Computed values

When La$_{2}$AlSn (P2$_{1}$/m) is calculated with r²SCAN, the electric field gradient V$_{zz}$ at Al is -1.87 ×10²¹ V/m², the η$_{Q}$(Al) is 0.86, the Al quadrupolar coupling constant C$_{Q}$ (absolute value) is 6.64 MHz, the highest-frequency Al NQR line is 1.80 MHz, the electric field gradient V$_{zz}$ at Sn is -6.38 ×10²¹ V/m² and the η$_{Q}$(Sn) is 0.96.